Computed values

HSE06 gives CaZn(NH2)2F2 (space group Cmcm, orthorhombic) a formation energy per atom of -1.35 eV per atom.
r²SCAN gives Hf2Si2AsTe (space group Pmna, orthorhombic) an atomic volume of 19.1 Å^3/atom.
r²SCAN predicts that interstitial H in Ta2VC3 (space group C2/m) has a binding energy (BE) of one additional H atom of -1.45 eV, a relaxation volume of one H interstitial of 3.2 Å³ and a change in the cell's net magnetic moment due to a single hydrogen interstitial of 0.20 μ_B.
r2SCAN+U predicts that Mg11Mo12O48 (space group C2/m, monoclinic) has a largest atom-resolved magnetic moment of 0.52 μ_B, a saturation magnetization of 0.00 T and a lowest energy among non-FM spin configurations, referenced to FM of -1.3 meV per magnetic atom.
r²SCAN gives NbRh3Ga2 (space group P21/m) a ρ_calc of 10.40 g/cm³, an E_hull (compound itself excluded from the hull) of 25 meV atom⁻¹, a crystal binding energy relative to isolated atoms of 5.41 eV per atom and an electronic density of states at the Fermi level N(EF) of 0.32 per eV per atom.
r²SCAN predicts that YSnSb4Te4 (0001) (space group R-3m, rhombohedral) has a surface energy of 0.03 J/m².
r²SCAN gives La3BiO7 (space group Cmcm) a formation energy per atom of -2.93 eV per atom.
r2SCAN+rVV10 predicts that YSbBr3 (space group P-3, trigonal) has an atomic volume of 35.0 Å^3/atom.
r²SCAN gives ordered Ba0.5Sr0.5As (11-20) (space group P-62m, hexagonal) a surface energy of 0.61 J/m².
r2SCAN, harmonic predicts that FeAlSi (space group Fdd2, orthorhombic) has a lowest zone-center optical phonon frequency from r2SCAN (imaginary modes shown as negative) of 142 1/cm, a r2SCAN frequency of the highest-lying Γ phonon before the LO-TO correction of 513 1/cm, a r2SCAN minimum phonon frequency ω_min over cell-doubling modes (< 0 if imaginary) of 90 1/cm, a r2SCAN most negative phonon frequency (0 if no imaginary modes) of 0 1/cm, a maximum phonon frequency (r2SCAN) of 513 1/cm and an avg. phonon freq. (DFT, r2SCAN) of 280 1/cm.
a hydrogen-like model (on r2SCAN+rVV10's band mass) gives Br replacing Se in Sc2TeSe2 (space group Immm, orthorhombic) (remark: a hydrogen-like estimate) a HSE06-calculated depth ΔE of the deepest defect level from the closer of Ec and Ev of 0.02 eV and an ionisation energy of the Br donor (E_CBM − ED) from HSE06 of 0.02 eV.
r²SCAN gives MoIrPt7 (space group Fmm2, orthorhombic) a bulk modulus of 280 GPa.
DD-r2SCANH with spin-orbit coupling predicts that Mg5TeSe3S (space group P3m1, trigonal) has a calculated band gap Eg of 1.15 eV.
r2SCANh gives Cu4Mg8Al3GeSe16 (space group P-42m, tetragonal) a formation energy per atom of -1.06 eV per atom.
r²SCAN predicts that PrScS3 (space group Pnma, orthorhombic) has a G-modulus of 39 GPa and an elastic modulus (E) of 101 GPa.
HSE06 gives NaLiAl3SbTe4 (space group P1) a calculated band gap Eg of 2.65 eV.
r2SCAN+rVV10 gives Li2ZnGeSe4 (space group I-4) a bulk modulus of 40 GPa.
r2SCAN0 predicts that NaSr4GdYAl(BO3)6 (space group P1) has a calculated band gap Eg of 7.85 eV.
r2SCAN+rVV10 predicts that the (001) surface of CsIr4Al3Si (space group P4/nmm) has a surface energy of 0.12 J/m².
r²SCAN predicts that Mg3HgSe4 (space group P-43m) has a r2SCAN electronic dielectric constant of 5.33.
r²SCAN gives CdPtO3 (space group R-3) a G-modulus of 42 GPa and an elastic modulus (E) of 115 GPa.
r²SCAN gives CsHf4O7N (space group C2/c) a G-modulus of 26 GPa and an elastic modulus (E) of 67 GPa.
r2SCAN+rVV10 gives Hg4Te2SeS (space group I-42m) a formation energy per atom of -0.17 eV per atom.
r²SCAN predicts that NiCo2AsTe2 (space group P6_3/mmc, hexagonal) (non-spin-polarized) has a calculated band gap Eg of 0.00 eV.